Ni₄ScMg in F4̄3m, no. 216; vdW-DF-C09; formation energy -0.41 eV per atom
Ba3In2As2P2 in C2; LDA (remark: doubtful: it includes the strain energy of another functional's geometry); formation energy -0.83 eV per atom